The reaction HfCp(NMe2)3 → Hf(C5H5)(NMe2)2* + NMe2* (HfCp(NMe2)3 = (cyclopentadienyl)tris(dimethylamido)hafnium) on bare WC(0001), ending in W (0.88 nm² cell) was studied in r²SCAN+rVV10 (remark: crowded by its periodic images), where its d$_{TS}$(Hf–N) of the bond cleaved in the reaction equals 2.83 angstrom and its lower limit on the imaginary-mode wavenumber at the TS equals 214 1/cm.